DFT results

| formula | symmetry | system | theory | result |
|---|---|---|---|---|
| monoclinic RhLa6P2S3 | C2/m | neutral vacancy on the La sublattice (VLa) (next to 2 P, 1 Rh and 3 S), 36-atom cell, from the pure elements | PBEsol | ΔE_f 4.11 eV |
| trigonal Ga3In3Se5Te | P3m1 | neutral In-on-Ga antisite (InGa) (site 2 of 3), 48-atom cell | DD-RSH-CAM | calculated widest band gap in the vicinity of the Fermi level 1.273 eV; calculated highest occupied to lowest unoccupied eigenvalue gap 1.273 eV |
| YRuSb2 | P4/nmm | (101) surface, 11.8 Å film | HSE12s | E_vac − E_F 4.46 eV |
| Rb2MgCl2Br2 | I4/mmm | (100) surface, 10.0 Å film | HSEsol | electron affinity χ 1.64 eV |
| Ti4MoNi | P4/mmm | - | EAM (force field) | C44 85.86 GPa; Poisson's ratio (Voigt–Reuss–Hill average) 0.336; longitudinal sound velocity v_l (polycrystalline) 5.751 km/s; polycrystalline transverse sound velocity 2.856 km/s; θ_D from the mean sound velocity 378.0 K |
| triclinic Al2In4P5Sb | P1 | neutral native Sb interstitial (Sb_{i}), 48-atom cell | LAK | calculated widest band gap in the vicinity of the Fermi level 0.646 eV; calculated highest occupied to lowest unoccupied eigenvalue gap 0.000 eV |
| orthorhombic CuAgCs2O4(0 1 0) surface | Amm2 | 10.4 Å film | HSE06 | calculated band gap 2.70 eV |
| tetragonal InK4Br5 | I4/m | - | PBEsol | formation enthalpy -1.62 eV/atom |